| crystal | symmetry | system | theory | N(E) within ~0.4 eV of E$_{F}$ [states/eV per atom] | spin polarization P close to the Fermi level [%] | cell spin magnetic moment [Bohr magnetons] | maximum local spin moment [Bohr magnetons] |
|---|---|---|---|---|---|---|---|
| AlNiCoNb | F$\bar{4}$3m | neutral Al$_\text{Ni}$, 32-atom supercell | HISS | 0.311 | 9.08 | 17.13 | 1.783 |